Compound; Symmetry; Theory; Remark; Top optical phonon [cm⁻¹]
cubic Mg₆ZnSi; Pm3̄; DFT (PBEsol); without LO-TO splitting; 398